Formula	System	Theory	Result
α-quartz germanium dioxide	N$_{O}$-N$_{O}$ associate, q = +1, S = 1/2, approximately C1 symmetry	HSE06	total germanium spin population 0.02 electrons; total nitrogen spin population 0.94 electrons; total oxygen spin population 0.05 electrons
germanium	vanadium on a lattice site, at the experimental lattice, charge -1, S = 1, approximate Td symmetry	r2SCAN on HSE06 geometries	total germanium spin population -0.20 electrons; total vanadium spin population 2.20 electrons